With DFT-r2SCAN, we obtain for intermetallic W4Al11 [P-1] a stiffness matrix element C24 of -10.6 GPa, a stiffness matrix element C25 of -3.2 GPa, a stiffness matrix element C26 of -8.9 GPa, a stiffness matrix element C34 of 10.4 GPa, a stiffness matrix element C35 of 4.1 GPa and a stiffness matrix element C36 of 19.7 GPa. Calculations on the erbium nickel aluminum germanide Er3NiAl3Ge2 [P-62m] with DFT-r2SCAN yield a bare intraband plasma frequency ħω_p of 3.29 eV, a lowest principal unscreened plasma frequency of 2.86 eV, a lowest plasmon excitation energy of 15.78 eV, a solar-weighted absorptance of an optically thick sample of 49 %, a luminous transmittance of a 10 nm thick film of 23 % and a spectral extent of optical hyperbolicity of 0.03 eV. Calculations on the sodium lanthanum bismuth selenide Na2LaBiSe4 [P2/m] with r²SCAN+rVV10 yield an effective mass of holes at 14° to the a-axis of 0.27 m_e, an effective mass of holes at 14° to the ab-plane normal of 0.99 m_e and a hole effective mass along b of 1.5 m_e. Calculations on Bi2Sn3Te6 [R3m] with r²SCAN+rVV10 yield a volume of 33.6 A^3/atom. With DFT-r2SCAN, we obtain for CsF6ORe [P2_1/c] a Cs 5p electron count per atom (filled states) of 6.0, an occupied Cs 5p band center relative to the valence band maximum of -4.04 eV, a Re 5d electron count per atom (filled states) of 3.5, an occupied Re 5d band center relative to the valence band maximum of -5.00 eV, an O 2p electron count per atom (filled states) of 4.4 and an occupied O 2p band center relative to the valence band maximum of -2.32 eV. With r²SCAN+U, we obtain for Al2Cu3O18Se6 [P2_1/c] an O 2p electron count per atom (filled states) of 5.0 and an occupied O 2p band center relative to the valence band maximum of -3.19 eV. Calculations on intermetallic Sc3Ni2RuGa3 [P-62m] with DFT-r2SCAN yield an Im ε_inter at ħω = 0.5 eV of 64, an Im ε_inter at ħω = 0.75 eV of 47, an Im ε_inter at ħω = 1 eV of 33, an Im ε_inter at ħω = 1.25 eV of 19, an Im ε_inter at ħω = 1.5 eV of 18 and an Im ε_inter at ħω = 2 eV of 15. With DFT-r2SCAN, we obtain for Sn2ClF3 [P213] an E above hull of 0.0 meV atom⁻¹, a cohesive energy (E_coh) of 3.86 eV per atom, a crystallographic density D_x of 4.57 g/cm3 and a formation energy with SOC of -2.107 eV per atom. Calculations on C2TeY2 [C2/c] with DFT-r2SCAN yield an electric field gradient (EFG) V_zz at yttrium nuclei of -8.69 ×10²¹ V/m², an EFG asymmetry parameter η at the Y site of 0.28, an electric field gradient (EFG) V_zz at carbon nuclei of -4.90 ×10²¹ V/m², an EFG asymmetry parameter η at the C site of 0.23, an electric field gradient (EFG) V_zz at tellurium nuclei of 7.00 ×10²¹ V/m² and an EFG asymmetry parameter η at the Te site of 0.20. With DFT-r2SCAN, we obtain for intermetallic CaAgSn2 [Cmcm] a NN Ag–Sn separation of 2.90 angstrom and a NN Ca–Sn separation of 3.22 angstrom. With DFT-r2SCAN, we obtain for intermetallic TiNb5 [Cmmm] an average net Bader charge per Ti atom of 0.89 e and an average net Bader charge per Nb atom of -0.18 e. With DFT-r2SCAN, we obtain for Sr3Ga4Ge4 [C2/m] an Im ε_inter at ħω = 3 eV of 18 and an Im ε_inter at ħω = 5 eV of 7.4.